DFT results

When Sc₂KOTe₂ in P4/mmm is calculated with PBEsol, the mass density is 4.47 g/cc, the decomposition energy ΔEd (compound minus competing phases) is 21 meV per atom and the total density of states (TDOS) at EF is 0.41 per eV per atom. We ran r2SCAN on La₂ReC (lanthanum rhenium carbide) in P4/mbm and found that its formation energy is 0.04 eV atom⁻¹.